DFT results

Crystal & Space group & System & Functional & Result & experimental value \\
\hline
CrTaO$_4$ & Cmmm & -3% (001) epitaxial strain, {001} in tetragonal indexing & GGA-PBE & lattice constant a 6.324 Å; lattice constant b 6.441 Å; lattice constant c 3.134 Å & - \\
SnGeO4 & P21/c & - & GGA-PBE & lattice constant a 4.961 Å; lattice constant b 4.957 Å; lattice constant c 4.980 Å & - \\
D023 ZrAl$_3$ & - & - & r²SCAN & lattice constant a 4.002 Å; lattice constant c 17.18 Å; density 4.156 g/cm³; mean distance to the nearest neighbour 2.831 Å; mean distance from Zr to its 12 nearest neighbours 2.902 Å & a = 4.01, c = 17.32 Å (tetragonal), density 4.098 g/cm³ (X-ray density) \\
SnSe2 & Fd-3m & - & GGA-PBE & lattice constant a 11.04 Å; density 5.462 g/cm³; mean distance to the nearest neighbour 2.747 Å; shortest distance between two atoms 2.747 Å & SnSe2 (trigonal, P-3m1): density 6.01 g/cm³ \\
lautite (CuAsS) & Pnma & P substituting for As, 12.5% P & r²SCAN & lattice constant a 11.31 Å; lattice constant b 3.747 Å; lattice constant c 5.389 Å; mean distance from the doped site to its 4 nearest neighbours 2.302 Å; change in volume per atom -1.223 % & - \\
Ba$_2$InTaO$_6$ & P4/mmm & - & GGA-PBE & lattice constant a 4.170 Å; lattice constant c 8.580 Å; density 7.416 g/cm³; mean distance to the nearest neighbour 2.204 Å; mean distance from Ba to its 12 nearest neighbours 2.986 Å & - \\
Pb$_4$S$_3$Se & R$\bar{3}$m & - & GGA-PBE & lattice constant a 4.281 Å; lattice constant c 41.95 Å; density 7.510 g/cm³; mean distance to the nearest neighbour 3.018 Å; shortest distance between two atoms 3.007 Å & - \\
KRbAgAlF6 & F-43m & - & GGA-PBEsol & lattice constant a 8.423 Å & - \\
cinnabar HgTe & P3$_1$21 & Te-site Cl ($\mathrm{Cl_{Te}}$), 1 in every 12 substituted & GGA-PBEsol & lattice constant a 4.436 Å; lattice constant c 10.30 Å; mean distance from the doped site to its 4 nearest neighbours 3.054 Å; change in volume per atom -1.428 % & - \\
Pd$_2$SiGe & Pmc2$_1$ & Si-site C ($\mathrm{C_{Si}}$), 1 in every 8 substituted & GGA-PBEsol & lattice constant a 3.438 Å; lattice constant b 6.202 Å; lattice constant c 5.629 Å; mean distance from the doped site to its 8 nearest neighbours 2.569 Å; change in volume per atom -1.221 % & - \\
SnPb3TeSe3 & Cm & Bi substituting for Te, 1 in 4 & GGA-PBE & lattice constant a 9.112 Å; lattice constant b 8.949 Å; lattice constant c 6.217 Å; mean distance from the doped site to its 6 nearest neighbours 3.180 Å; change in volume per atom 0.657 % & - \\
Ge3Si & C2/m & under +1% of biaxial strain in the (11-20) plane & LDA & lattice constant a 6.866 Å; lattice constant b 3.907 Å; lattice constant c 13.07 Å & - \\
K2Pb2Si2O7 & P-3 & N substituting for O (2-fold site), 1 in 14 & GGA-PBE & lattice constant a 5.733 Å; lattice constant c 7.905 Å; mean distance from the doped site to its 2 nearest neighbours 1.733 Å; change in volume per atom 0.620 % & - \\
RuCoNi$_2$Si$_8$ & Cmmm & Ni-site Ag ($\mathrm{Ag_{Ni}}$), 1 in every 4 substituted & GGA-PBE & lattice constant a 7.908 Å; lattice constant b 10.97 Å; lattice constant c 3.928 Å; mean distance from the doped site to its 8 nearest neighbours 2.545 Å; change in volume per atom 4.032 % & - \\
In$_3$GaAlP$_5$ & R3m & In-site Pb ($\mathrm{Pb_{In}}$) (site 3 of 3), 11.1% Pb doping & GGA-PBEsol & lattice constant a 4.059 Å; lattice constant c 49.77 Å; mean distance from the doped site to its 4 nearest neighbours 2.648 Å; change in volume per atom 1.573 % & - \\
NiAs-type NiTe & P63/mmc & - & GGA-PBEsol & lattice constant a 3.973 Å; lattice constant c 5.174 Å; density 8.748 g/cm³; mean distance to the nearest neighbour 2.610 Å; shortest distance between two atoms 2.587 Å & a = 3.96, c = 5.35 Å (NiAs type), density 8.37 g/cm³ (NiAs type, powder, X-ray density) \\